Simulation summary

HISS gives a Si₂Ge-back-bonded Ge dangling bond near the interface of SiO2 with strain-free Si0.5Ge0.5(001) (0.5 Å into the Si0.5Ge0.5 from interface 2, total charge 0, reaction: Ge• + NH3 → Ge-NH2 + H) (remark: one path at one site in one model; the bonds that change differ from those named; the released atom ends up bonded, not free; not checked against measurements) an energy of the transition state relative to the neutral dangling bond alone and NH3 in the gas of 1.27 eV and an energy of the final state relative to the neutral dangling bond alone and NH3 in the gas of 0.66 eV.